First-principles data

r²SCAN+rVV10 gives a Si dangling bond back-bonded to three C atoms near the SiO2/4H-SiC(11-20) interface (0.8 Å into the 4H-SiC from interface 1, total charge 0, reaction: Si-H + H′2 → Si-H′ + HH′) (remark: one path at one site in one model; an end point may not be fully relaxed; the same calculation in HSE06 missed its lab check) a forward barrier of 2.66 eV.